r²SCAN+rVV10 run on NiGaS2Cl [R3m] finished: calculated density = 3.91 g cm⁻³, ΔE vs. competing phases = -5 meV/atom, atomisation energy per atom = 3.95 eV atom⁻¹
r2SCAN run on Ti8Ru13Ge7 [P-1] finished: calculated density = 9.41 g cm⁻³, ΔE vs. competing phases = 48 meV/atom, atomisation energy per atom = 5.95 eV atom⁻¹, DOS at EF = 0.22 per eV per atom
r2SCAN run on CsDyIr4Ge4 [P4/mmm] finished: calculated density = 10.53 g cm⁻³, ΔE vs. competing phases = 26 meV/atom, DOS at EF = 0.38 per eV per atom
r2SCAN run on Mn3As [Cmcm] finished: calculated density = 6.51 g cm⁻³, ΔE vs. competing phases = -2 meV/atom, atomisation energy per atom = 3.41 eV atom⁻¹, DOS at EF = 0.57 per eV per atom
r2SCAN run on Na2Si2O5 [P21/c] finished: calculated density = 2.49 g cm⁻³, ΔE vs. competing phases = 6 meV/atom, atomisation energy per atom = 5.58 eV atom⁻¹; vs observed: density 2.51 g/cm³ (natrosilite (β), calculated from X-ray cell)
r2SCAN run on Y4Ni3Ge [Pmm2] finished: calculated density = 5.99 g cm⁻³, ΔE vs. competing phases = 39 meV/atom, atomisation energy per atom = 4.82 eV atom⁻¹, DOS at EF = 0.72 per eV per atom
PBEsol run on ScAlW3O12 [P213] finished: calculated density = 4.53 g cm⁻³, ΔE vs. competing phases = 32 meV/atom
LDA run on ZrNi4Ge2 [P42/mnm] finished: calculated density = 8.86 g cm⁻³, ΔE vs. competing phases = 32 meV/atom, DOS at EF = 0.73 per eV per atom